DFT results

## splitting of a free SnH3Br molecule into neutral SnH3 and Br fragments
PBE0-D3(BJ)//ωB97X-D3(BJ) results
remark: not checked against measurements
0 K bond dissociation energy: 3.39 eV

## gas-phase dissociation IrMe3 → IrMe2 + CH3
PBE0-D3(BJ)//ωB97X-D3(BJ) results
remark: not checked against measurements
0 K bond dissociation energy: 2.66 eV

## gas-phase dissociation InMeBr2 → InMeBr + Br
ωB97M-V//ωB97X-D3(BJ) results
remark: not checked against measurements
0 K bond dissociation energy: 3.38 eV

## splitting of a free CH2F2 molecule into neutral CH2F and F fragments
PBE0-D3(BJ)//ωB97X-D3(BJ) results
remark: not checked against measurements
0 K bond dissociation energy: 4.97 eV

## splitting of a free Ta(SiCl3)Cl4 molecule into neutral Ta(SiCl3)Cl3 and Cl fragments
ωB97M-V//ωB97X-D3(BJ) results
remark: not checked against measurements
0 K bond dissociation energy: 3.69 eV

## gas-phase dissociation BMe(OMe)2 → BMe(OMe) + OCH3
PBE0-D3(BJ)//ωB97X-D3(BJ) results
remark: not checked against measurements
0 K bond dissociation energy: 5.48 eV

## Fe(NO) + NO dissociation channel of the isolated Fe(NO)2 molecule
B2GP-PLYP-D3(BJ)//ωB97X-D3(BJ) results
remark: not checked against measurements; a ground state's spin is unsure
0 K bond dissociation energy: 2.15 eV

## the gas-phase dissociation SnFBr2 → SnBr2 + F
CCSD(T)//ωB97X-D3(BJ) results
remark: not checked against measurements
0 K bond dissociation energy: 2.97 eV